First-principles data

crystal & symmetry & functional & alloy formation enthalpy from the P3m1 parent compounds SnSi$_3$ and CSi$_3$ [meV atom⁻¹] \\
\hline
SnCSi$_6$ & Pm, No. 6 & GFN1-xTB (tight binding) & -40.53 \\